{"compound": "C18H16O4S2", "space_group": "P2_1/c", "system": "at p = 2 GPa", "method": "optB86b-vdW", "electron effective mass [m_e]": 7.41}
{"compound": "FeIr2Ge", "space_group": "Fm-3m", "method": "EV93", "calculated band gap E_g [eV]": 0.0}
{"compound": "ZnAl2SnO6", "space_group": "R3", "system": "R3 order with 77% unlike pairs", "method": "SevenNet-l3i5 (machine-learned potential)", "volume per atom [A^3/atom]": 10}
{"compound": "TeAsI", "space_group": "C2/m", "method": "LAK", "remark": "doubtful: it includes the strain energy of another functional's geometry", "formation energy [eV per atom]": -0.1}
{"compound": "NaIF6", "space_group": "R-3m", "method": "DFT-HSE06", "strong optical absorption onset E_onset at 10 μm⁻¹ [eV]": 4.954, "reflectance at 589 nm [%]": 5.563, "589 nm refractive index": 1.617, "Im(ñ) at 589 nm": 0.000, "193 nm refractive index": 0.523, "Im(ñ) at 193 nm": 0.968}
{"compound": "NbVTi2O8", "space_group": "C222", "system": "in the NbWTi2O8 lattice", "method": "DFT-r2SCAN", "magnetization M [μ_B/atom]": 0.2}
{"compound": "cubic Ba2BiTaO6", "method": "DFT-r2SCAN", "remark": "doubtful: it includes the strain energy of another functional's geometry", "formation energy [eV per atom]": -2.8}
{"compound": "BaAg2GeSe3S", "space_group": "Cm", "method": "DFT-r2SCAN", "calculated minimum direct band gap [eV]": 1.005}